First-principles data

With r2SCAN, we obtain for Zn2Au4MgLa [R-3m] a L* (CIELAB colour) of 84, a color coordinate a* of 4, a colour coordinate b* of 2 and a C* value in CIELAB color space of 5.
Calculations on Ru5Zr2MgSi2 [P4/mbm] with r2SCAN yield a L* (CIELAB colour) of 77, a color coordinate a* of -1, a colour coordinate b* of 1 and a C* value in CIELAB color space of 1.
With r2SCAN, we obtain for CuNi2Ca4C5 [C2/m] a L* (CIELAB colour) of 62, a color coordinate a* of -1, a colour coordinate b* of 2 and a C* value in CIELAB color space of 2.
With r2SCAN, we obtain for RuYGeSi [P21/m] a L* (CIELAB colour) of 71, a color coordinate a* of -1, a colour coordinate b* of -2 and a C* value in CIELAB color space of 2.
With r2SCAN, we obtain for Al4Pt4La3 [Immm] a L* (CIELAB colour) of 75, a color coordinate a* of 4, a colour coordinate b* of 3 and a C* value in CIELAB color space of 5.
Calculations on Ti3Nb [P63/mmc] with r2SCAN yield a L* (CIELAB colour) of 83, a color coordinate a* of -1, a colour coordinate b* of 5 and a C* value in CIELAB color space of 5.
With r2SCAN, we obtain for Au3Ag3Mg2 [Immm] a L* (CIELAB colour) of 93, a color coordinate a* of -3, a colour coordinate b* of 14 and a C* value in CIELAB color space of 14.
Calculations on RhNiMg4 [P4/mmm] with r2SCAN yield a L* (CIELAB colour) of 76, a color coordinate a* of 4, a colour coordinate b* of -4 and a C* value in CIELAB color space of 6.
With r2SCAN, we obtain for RuCaSi2 [P21/m] a L* (CIELAB colour) of 70, a color coordinate a* of 1, a colour coordinate b* of -1 and a C* value in CIELAB color space of 1.
With r2SCAN, we obtain for Al4AuBa3 [Pmmn] a L* (CIELAB colour) of 76, a color coordinate a* of 1, a colour coordinate b* of 2 and a C* value in CIELAB color space of 2.
Calculations on Sn3Ru4Hf [I4/mmm] with r2SCAN yield a L* (CIELAB colour) of 75, a color coordinate a* of -1, a colour coordinate b* of 2 and a C* value in CIELAB color space of 2.
Calculations on MgHfPd [P4/nmm] with r2SCAN yield a L* (CIELAB colour) of 79, a color coordinate a* of -2, a colour coordinate b* of -3 and a C* value in CIELAB color space of 3.
With r2SCAN, we obtain for TaRh6Be5 [Immm] a L* (CIELAB colour) of 76, a color coordinate a* of 1, a colour coordinate b* of 2 and a C* value in CIELAB color space of 3.
With r2SCAN, we obtain for HfTiSi2 [Pmn21] a L* (CIELAB colour) of 75, a color coordinate a* of 0.00, a colour coordinate b* of 4 and a C* value in CIELAB color space of 4.
Calculations on PbAl5Ba5 [P-6m2] with r2SCAN yield a L* (CIELAB colour) of 76, a color coordinate a* of 3, a colour coordinate b* of 1 and a C* value in CIELAB color space of 3.
Calculations on AuPtNi [I4mm] with r2SCAN yield a L* (CIELAB colour) of 85, a color coordinate a* of 0.00, a colour coordinate b* of 2 and a C* value in CIELAB color space of 2.
With r2SCAN+rVV10, we obtain for La4GeBi2Se [P2/m] a L* (CIELAB colour) of 65, a color coordinate a* of -2, a colour coordinate b* of -3 and a C* value in CIELAB color space of 3.
With r2SCAN, we obtain for Ni2YSi [Pnma] a L* (CIELAB colour) of 80, a color coordinate a* of -1, a colour coordinate b* of 7 and a C* value in CIELAB color space of 7.
Calculations on ZnAu2Mg [Fm-3m] with r2SCAN yield a L* (CIELAB colour) of 91, a color coordinate a* of -4, a colour coordinate b* of -4 and a C* value in CIELAB color space of 6.
Calculations on Sr3Mg5Zn6 [Immm] with r2SCAN yield a L* (CIELAB colour) of 84, a color coordinate a* of -1, a colour coordinate b* of 3 and a C* value in CIELAB color space of 3.
With r2SCAN, we obtain for Al2Nb2Ti [P4/mbm] a L* (CIELAB colour) of 74, a color coordinate a* of 1, a colour coordinate b* of 0.00 and a C* value in CIELAB color space of 1.
With r2SCAN, we obtain for AlNi4As3 [P-6m2] a L* (CIELAB colour) of 81, a color coordinate a* of -4, a colour coordinate b* of 11 and a C* value in CIELAB color space of 11.
Calculations on Pt3Pd3Y2 [Pmmm] with r2SCAN yield a L* (CIELAB colour) of 79, a color coordinate a* of -3, a colour coordinate b* of -4 and a C* value in CIELAB color space of 5.
Calculations on YRhP [P-6m2] with r2SCAN yield a L* (CIELAB colour) of 78, a color coordinate a* of 4, a colour coordinate b* of 8 and a C* value in CIELAB color space of 9.